Computed values

At the DD-RSH-CAM level, B on Te's site in alpha-TeO2 [P41212] (remark: this charge state isn't settled) shows a distance from the B atom to its nearest neighbour, O (charge +1) of 1.32 Å, a displacement of the B atom from the lattice site (charge +1) of 0.78 Å, a distance from the B atom to its nearest neighbour, O (charge -1) of 1.34 Å, a displacement of the B atom from the lattice site (charge -1) of 1.34 Å, a distance from the B atom to its nearest neighbour, O (charge -3) of 1.36 Å and a displacement of the B atom from the lattice site (charge -3) of 1.37 Å.

At the rev-vdW-DF2 level, Zr in place of one Mo atom 4.4 Å below the Mo(110) surface shows a height of Zr above the clean surface's top atoms of -4.34 Å, a displacement of Zr from the lattice site of 0.03 Å, a distance from Zr to the nearest Mo of 2.77 Å, a Bader charge of Zr of 1.05 e and a largest displacement of a host atom of 0.08 Å.